DFT results

formula & case & method & remark & infrared intensity (per cell, field normal to the surface) [km/mol] \\
\hline
SiO2(101) (α-cristobalite, 4.9 single silanols/nm²) & band of the B-O stretch of O bonded to B and Hf (mixed with the B-O stretch of OH bonded to B and Hf; B-O stretch of O bonded to B and Si; one mode per cell) at the reacting site after the step B-O-H* + HfCl4 → B-O-HfCl3* + HCl (earlier: BCl3 binds at O-H and loses Cl as HCl, then H2O replaces the grafted group's Cl with OH, releasing HCl (twice)), in-plane cell area of 1.6 nm² & PBEsol & not checked against measurements; the product may have lower forms & 47 \\